| formula | system | theory | remark | result |
|---|---|---|---|---|
| wurtzite GaN with Sr on 25% of the cation sites and Zr on 25% of the cation sites | stress-free, one quasi-random Ga24Sr12Zr12N48 cell, uniform polarization reversal through the layered hexagonal structure | r2SCAN+rVV10 | not checked against measurements | ferroelectric switching energy barrier 196.6 meV per formula unit; E_reversed − E_initial (dopants fixed in place) 0.1 meV per formula unit; spontaneous polarization Ps (half the switched charge along c) 97.1 μC/cm² |
| GaN (wurtzite), Mg content 12.5% and Sn content 12.5% of cation sites | fully relaxed, one Ga36Mg6Sn6N48 SQS, uniform switching through the layered hexagonal (P6_3/mmc) structure | HSE06 on r2SCAN+rVV10 geometries | not checked against measurements | ferroelectric switching energy barrier 372.6 meV per formula unit |
| HfO2 (polar orthorhombic Pca2₁) doped with Er on 6.25% of the cation sublattice and charge-balanced by vacancies on 1.56% of O sites | uniform switching with polar-spacer interchange, (001) film, ε_biax = -2%, one quasirandom Hf30Er2O63 cell | r2SCAN+rVV10 | not checked against measurements | ferroelectric switching energy barrier 70.7 meV per formula unit; E_reversed − E_initial (dopants fixed in place) 21.2 meV per formula unit; spontaneous polarization Ps (half the switched charge along c) 55.5 μC/cm² |
| Zn,O-codoped wurtzite Al0.67Sc0.33N with 4.17% of the cation sites occupied by Zn and 4.17% of the anion sites by O | unstressed, one Al30Sc16Zn2N46O2 SQS, +P to −P along the lowest unconstrained path located, 48 f.u. switched | PBEsol | not checked against measurements | ferroelectric switching energy barrier 62.9 meV per formula unit |
| wurtzite AlN with B on 12.5% of the cation sites and La on 12.5% of the cation sites | stress-free, one quasi-random Al36B6La6N48 cell, lowest unconstrained path found for polarization reversal in 48 formula units | r2SCAN+rVV10 | not checked against measurements | ferroelectric switching energy barrier 32.8 meV per formula unit |
| polar o-ZrO2 with 6.25% of the cations replaced by Ce | ε = +1% (biaxial), (111) film, Zr30Ce2O64 SQS supercell, uniform P reversal, oxygen moving across the cation planes via a Pbcm structure | LDA | not checked against measurements | ferroelectric switching energy barrier 143.7 meV per formula unit; E_reversed − E_initial (dopants fixed in place) -3.0 meV per formula unit; spontaneous polarization Ps (half the switched charge along c) 69.8 μC/cm² |
| polar orthorhombic Pca21 phase of HfO2 in which yttrium replaces 12.5% of the cations, filling consecutive cation planes normal to c one at a time, and 3.12% of the oxygen atoms are removed for charge balance | shift-across path via Pbcm (O crosses the cation planes), homogeneous reversal, Hf28Y4O62 cell, zero stress | r2SCAN+rVV10 | not checked against measurements; a more distorted form of the stress-free polar phase is lower; includes an atom's hop to another site | ferroelectric switching energy barrier 173.5 meV per formula unit; E_reversed − E_initial (dopants fixed in place) 21.1 meV per formula unit; spontaneous polarization Ps (half the switched charge along c) 71.6 μC/cm² |
| La,Gd-codoped polar orthorhombic (Pca2_1) Hf0.5Zr0.5O2 with La on 3.12% and Gd on 3.12% of the cation sites and compensating vacancies on 1.56% of the O sites | unstressed, one Hf15Zr15LaGdO63 SQS, uniform polarization inversion, polar → tetragonal → reversed polar | HSE06 on r2SCAN+rVV10 geometries | not checked against measurements | ferroelectric switching energy barrier 50.3 meV per formula unit |
| wurtzite Al0.75Sc0.25N with Hf on 6.25% of the cation sites and compensating vacancies on 2.08% of the cation sites | (0001) film at -3% biaxial strain, one quasi-random Al32Sc12Hf3N48 cell, lowest unconstrained path found for polarization reversal in 48 formula units | r2SCAN+rVV10 | not checked against measurements | ferroelectric switching energy barrier 78.3 meV per formula unit |
| Al,Y-codoped polar orthorhombic (Pca2_1) HfO2 with Al on 3.12% and Y on 3.12% of the cation sites and compensating vacancies on 1.56% of the O sites | at zero stress, one Hf30AlYO63 SQS realization, spatially uniform switching, roles of polar and spacer layers exchanged | r2SCAN | not checked against measurements; another path to the same state is lower | ferroelectric switching energy barrier 60.0 meV per formula unit |
| polar orthorhombic (Pca21) HfO2 with Sc on 6.25% of the cation sites and compensating vacancies on 1.56% of the O sites | (111) film at 0% biaxial strain, one quasi-random Hf30Sc2O63 cell, uniform polarization reversal through the tetragonal structure | r2SCAN | not checked against measurements | ferroelectric switching energy barrier 68.1 meV per formula unit; E_reversed − E_initial (dopants fixed in place) 5.9 meV per formula unit; spontaneous polarization Ps (half the switched charge along c) 48.7 μC/cm² |
| wurtzite GaN containing 33.3 at.% lutetium relative to total cations | (0001) film, εxx = εyy = -1%, single SQS cell (Ga32Lu16N48), lowest unconstrained switching pathway found, 48 f.u. switched | r2SCAN | not checked against measurements | ferroelectric switching energy barrier 74.3 meV per formula unit |
| wurtzite Al0.75Sc0.25N doped with Si (6.25% of cation sites), charge-compensated by cation vacancies (2.08% of cation sites) | biaxially strained (+3%) (0001) film, single Al32Sc12Si3N48 SQS, coherent polarization reversal through the layered hexagonal phase | PBEsol | not checked against measurements | ferroelectric switching energy barrier 86.7 meV per formula unit; E_reversed − E_initial (dopants fixed in place) 1.2 meV per formula unit; spontaneous polarization Ps (half the switched charge along c) 94.8 μC/cm² |
| wurtzite ZnO containing 8.33 at.% beryllium relative to total cations | biaxially strained (+1%) (0001) film, single Zn44Be4O48 SQS, coherent polarization reversal through the layered hexagonal phase | r2SCAN | not checked against measurements | ferroelectric switching energy barrier 199.4 meV per formula unit; E_reversed − E_initial (dopants fixed in place) 0.0 meV per formula unit; spontaneous polarization Ps (half the switched charge along c) 83.2 μC/cm² |
| GaN (wurtzite), Be content 25% and Hf content 25% of cation sites | fully relaxed, one Ga24Be12Hf12N48 SQS, uniform switching through the layered hexagonal (P6_3/mmc) structure | HSE06 on r2SCAN+rVV10 geometries | not checked against measurements | ferroelectric switching energy barrier 218.8 meV per formula unit |
| ZrO2 (polar orthorhombic Pca2₁) doped with Er on 6.25% of the cation sublattice and charge-balanced by vacancies on 1.56% of O sites | (111) layer under equibiaxial strain of -2%, one Zr30Er2O63 special quasi-random cell, domain-wall-free polarization reversal through the tetragonal phase | LDA | not checked against measurements | ferroelectric switching energy barrier 21.6 meV per formula unit; E_reversed − E_initial (dopants fixed in place) 11.4 meV per formula unit; spontaneous polarization Ps (half the switched charge along c) 52.2 μC/cm² |